At the HSE06 hybrid DFT level, tetragonal Ni₈Sb(100) surface (I4/mmm) (11.3 Å film) (remark: doubtful: it includes the strain energy of another functional's geometry) shows a surface energy of 1.51 J/m². According to DFT (PBEsol), hexagonal IrB₃(112̄0) surface (P6̄m2) (8.7 Å film) has a surface energy of 2.22 J/m².